First-principles data

## (20-23) AcFe2H6 surface [P6/mmm]
DFT-r2SCAN results
surface energy: 1.1 J/m²

## FeAl6Si2 [P-62m]
DFT-r2SCAN results
magnetic moment: 0.0 μB per atom

## Dion–Jacobson RbSr2Nb3O10
derived from DFT (r²SCAN) results
band gap of the r2SCAN run from which G0W0 starts: 2.06 eV

## SrB2C2 [I4/mcm]
DFT-HSE06 results
calculated band gap: 0.9 eV

## SrBi2O6 [P-31m]
DFT-r2SCAN results
shear modulus: 38 GPa
Young's modulus: 98 GPa

## Tl2B2Se7 [C2/c]
G₀W₀@r²SCAN, before the exciton results
calculated band gap by G0W0, before the exciton: 2.45 eV

## scheelite-type BaMoO4 [I41/a]
derived from G₀W₀@HSE06 results
widening of HSE06's gap by G0W0: 1.37 eV

## CrMnSb2 [P-3m1]
r²SCAN+DMFT at 600 K with a fixed double counting, paramagnetic results
paramagnet's gap by DMFT: 0.0 eV
largest instantaneous local moment along one axis by DMFT: 3.66 μB
paramagnet's largest lasting local moment along one axis by DMFT: 3.45 μB

## Hf3Cu4Si2 [P-62m]
DFT-r2SCAN results
formation energy: -0.5 eV per atom

## K2GeOS2 [P2_1/c]
DFT-r2SCAN results
formation energy: -1.4 eV per atom

## β-MnS [F-43m]
DFT-r2SCAN results
density: 3.40 g/cm³
energy above competing phases: -99 meV/atom
cohesive energy: 4.21 eV/atom
measured: density 3.265 g/cm³ (cubic, F-43m, theoretical (X-ray) density); MnS (phase not stated): cohesive energy 185 kcal/mol (four-coordinate structure)

## CuTi5S10 [P-1]
DFT-r2SCAN results
shear modulus: 34 GPa
Young's modulus: 85 GPa